Computed values

1. tetragonal cadmium mercury oxide (CdHgO2) (P4/mmm), biaxial ε_∥ = -1.5%, (001) plane: PET-OMat-S (machine-learned potential) energy relative to the unstrained cell 2.103 meV/atom, mean in-plane stress, positive in tension -1.653 GPa
2. Sr2HfMnO6 (P4/mmm): DFT-PBEsol (remark: not the ground state; doubtful) density of states within about 0.2 eV of the Fermi level 0.148 states/eV per atom, spin polarisation near the Fermi level 88.90 %
3. orthorhombic Al4 As1 P2 Sb1 (Pmm2), +2% axial strain in the [010] direction: DFT-PBEsol energy relative to the unstrained cell 2.878 meV/atom, uniaxial stress, positive in tension 2.015 GPa
4. hexagonal titanium indium aluminum nitride (Ti4InAlN2) (P-6m2), biaxial ε_∥ = +1.2%, (11-20) plane: DFT-PBEsol lattice constant a 3.032 Å, lattice constant c 13.89 Å, density 5.476 g/cm³, mean distance to the nearest neighbour 2.283 Å, shortest distance from Al to its first shell of neighbours 2.849 Å, longest distance from Al to its first shell of neighbours 3.032 Å
5. 4H-silver: DFT-PBEsol density of states within about 0.2 eV of the Fermi level 0.272 states/eV per atom, mean Fermi velocity 13.61 10⁵ m/s, shear modulus (Hill average) 35.15 GPa, Young's modulus (Hill average) 95.93 GPa, elastic constant C11 168.1 GPa, elastic constant C12 102.9 GPa; vs expt.: Ag (Fm-3m): shear modulus 27 GPa (isotropic); Ag (fcc, Fm-3m): Young's modulus 76 GPa
6. rhombohedral lead tin phosphide (PbSnP2) (R3m): DFT-PBE density 4.888 g/cm³, mean distance to the nearest neighbour 2.583 Å, lattice constant a 4.064 Å, lattice constant c 27.63 Å, mean distance from the P site to its first shell of neighbours 2.633 Å
7. TiSiC2 (P3m1), P3m1 order with 25% unlike pairs: DFT-PBEsol energy relative to the P63mc order -35.43 meV/atom
8. monoclinic titanium tin niobium sulfide (TiSnNbS6) (Cm), same cell size and shape as TiSnNbSe6: PBE+D3(BJ) (remark: doubtful) density of states within about 0.2 eV of the Fermi level 0.356 states/eV per atom